Simulation summary

| Crystal | Space group | Theory | Result |
|---|---|---|---|
| SrAc2P2 | #129 | r²SCAN | density 5.46 g/cm³; cohesive energy 4.52 eV/atom; states at Fermi level 0.279 per eV per atom |
| Na2CrO3 | C2/m | r2SCAN+U | theoretical least direct gap 0.86 eV |
| CaYF5 | #123 | r²SCAN | formation energy -4.25 eV/atom |
| RbRuBrF5 | P21/m | r2SCAN+rVV10 | density 4.36 g/cm³; cohesive energy 3.79 eV/atom |
| Sm5CuBi3 | #193 | GGA-PBEsol | energy to lift an f electron into the empty bands, in the Hubbard-I limit 5.2 eV |
| Li2SrAs2 | #12 | HSEsol | theoretical least direct gap 0.36 eV; density 3.96 g/cm³; energy above competing phases 45 meV/atom |
| LiMnGa2O5 | #12 | r2SCAN+U | volume 10.0 Å³/atom |
| Ba2YCuS4 | C2/m | r²SCAN | magnetic moment 0.00 μB/atom |
| SrSnN2 | I-42d | r2SCAN+rVV10 | density 5.81 g/cm³; energy above competing phases -48 meV/atom; cohesive energy 4.32 eV/atom |
| HfGaAl | #74 | r²SCAN | volume 16.7 Å³/atom |
| CoAlCr2O6 | #146 | GGA-PBE | density 5.15 g/cm³; energy above competing phases 22 meV/atom; cohesive energy 5.51 eV/atom |
| CaZrMoO6 | P21212 | GGA-PBE | formation energy -2.79 eV/atom |
| La6Co13Pb | I4/mcm | r²SCAN | largest atomic moment 1.89 μB; magnetisation 0.63 T; size of the spin polarisation at Fermi level 30 %; lead of parallel spins over the best other order 11 meV per magnetic atom |
| WMn6Ir6 | I4/mmm | r²SCAN | largest atomic moment 3.64 μB; magnetisation 0.00 T; size of the spin polarisation at Fermi level 0.0 %; lead of parallel spins over the best other order -308 meV per magnetic atom |
| CsBe2F5 | P4132 | r2SCAN0 | formation energy -3.53 eV/atom |
| Au4In3Sn3 | #187 | r²SCAN | magnetic moment 0.00 μB/atom |